Calculated properties

gaseous ZnEt2(OH2)⁻, doublet, in loosely held pieces, anion of: aquadiethylzinc | ωB97X-D3(BJ) (remark: the ion is at best metastable) | distance between the closest pair of zinc and carbon atoms: 2.038 Å | zinc–oxygen distance: 3.622 Å
ligand exchange between [Ge(OH)₅]⁻ and HF yielding [GeF(OH)₄]⁻ and H₂O in aqueous solution | r2SCAN-D4/SMD//B3LYP-D4 with no outer waters (remark: not checked against measurements, and ωB97M-V/SMD's mean absolute error on binding constants is 8.1 log units) | log K value for the reaction at 25 °C: 10.5
amorphous SiO₂ with 4.1×10¹⁴ OH/cm², reaction O-H* + Hf(NMe2)4 → O-Hf(NMe2)3* + HNMe2 (Hf(NMe2)4 = tetrakis(dimethylamido)hafnium) at a full inhibitor layer of pivalic acid (bound by tBuCOOH + OH* → C5H9O2* + H2O; 2.8 per nm²), less one molecule per cell,, A = 1.45 nm², P = 10 Pa | transition-state theory on HSE06-D3(BJ)//r2SCAN+rVV10 (remark: not checked against measurements; from a constrained structure, not a true saddle; one patch of a glass that a learned potential made; the slab has a lower form; the true top may be higher; with estimated vibrations) | Arrhenius activation energy at 250 °C, relative to the adsorbed state: 0.46 eV | log10 of the surface reaction rate constant relative to the adsorbed state, k in s⁻¹, T = 250 °C: 5.5 | log10 kr (reverse reaction, kr in s⁻¹) at 250 °C: -0.6 | log10 of the reaction probability at 250 °C: -5.0
MoCp adsorbed on Mo/N-terminated β-Mo2N(001) | r2SCAN+rVV10//rev-vdW-DF2 (remark: the same calculation in rev-vdW-DF2 missed its lab check) | formation energy (reference species: Mo(s), CH₄(g), H₂(g)): 5.66 eV
third transition state in the aqueous cleavage of the Si-O bond of Si(NHSiH3)(OSiH3)(OH)-OSiH3 (a cluster model of silicon oxynitride) by water, 3 further explicit waters, in pure water, associative path; at this point: H transfer | B3LYP-D4/C-PCM | Si–O_LG distance (LG: leaving group): 1.876 Å | magnitude of the imaginary vibrational frequency: 589 1/cm
pyrite-type PtSb₂ (Pa3̄), r²SCAN geometry | r2SCAN + Boltzmann transport with a constant mean free path (remark: not checked against measurements; its Fermi surface is small, so slight doping could change this greatly; it has a gap, or nearly one, in some functional, so may be no metal) | three-axis average of the transverse orbital MR at a field-mean free path product of 100 T nm: 12 % | three-axis average of the transverse orbital MR at a field-mean free path product of 1000 T nm: 550 % | orbital contribution to the longitudinal magnetoresistance at Bλ = 100 T nm, averaged over x, y and z: 2.1 % | orbital contribution to the longitudinal magnetoresistance at Bλ = 1000 T nm, averaged over x, y and z: 9.7 %
free-standing (1̄01) slab of monoclinic (P21/c) HfO₂ with 8 cation layers, lateral cell dimensions optimized, as-cut areas used, no adsorbates | HSE06 on r2SCAN+rVV10 geometries (remark: not checked against measurements) | surface formation energy (mean of both faces): 1.40 J/m2 | relative energy ΔE referenced to monoclinic P21/c bulk: 378.2 meV per cation | magnitude of the vacuum-level step across the film: 0.00 eV
InGaZnO₄ (indium gallium zinc oxide) (P2/m), vacant zinc site, Ga and Zn ordered in rows, charge -1, spin 1/2, about Cs symmetry, nucleus: In with 6 O at 2.14 to 2.21 Å, 3.98 Å from the atom with the most spin | HSE06 (remark: this charge is never the stable one; the isotropic part lacks core polarization) | smallest-magnitude principal value of the ¹¹⁵In hyperfine tensor: -13.5 MHz | A(¹¹⁵In) principal value (second largest in magnitude): -14.0 MHz | A(¹¹⁵In) principal value (largest in magnitude): -14.4 MHz
CH₃C(C)O adsorbed on the Mo (110) facet | optB88-vdW//rev-vdW-DF2 (remark: the same calculation in rev-vdW-DF2 missed its lab check) | energy of formation from CH₄(g), H₂O(g) and H₂(g): 1.61 eV
CHC on the Si/Ti-terminated C54 TiSi₂(131) surface (a < b < c setting) | rev-vdW-DF2 | Bader charge on the adsorbate (net): -2.16 e | work-function difference between the surface with and without the adsorbate, one adsorbate per 1.11 nm²: 0.06 eV | highest-frequency harmonic mode of the adsorbate: 2862 1/cm
SiBrI* → SiBr* + I* on the Si-terminated NbSi₂(101̄2) surface | harmonic transition-state theory on optB88-vdW//rev-vdW-DF2 (remark: the same calculation in rev-vdW-DF2 missed its lab check on barriers; the saddle has no imaginary mode on a rigid slab; the surface itself rearranges) | log10(kf/s⁻¹) at 200 °C: 12.9 | log10(kf/s⁻¹) at 300 °C: 12.8 | log10(kf/s⁻¹) at 400 °C: 12.7 | log10(k_rev/s⁻¹) at 300 °C, per site at unit coverages: 4.9
silicon (100)-(2×1) with a single fluorine on each dimer atom, etch step (*Si)2(*SiF)SiF + H(g) → (*Si)2SiHF + *SiF• (H• breaking the Si-Si dimer bond), 1.18 nm² slab cell | rev-vdW-DF2//r2SCAN+rVV10 (remark: not checked against measurements) | energy of reaction, separated reactants to product: -1.50 eV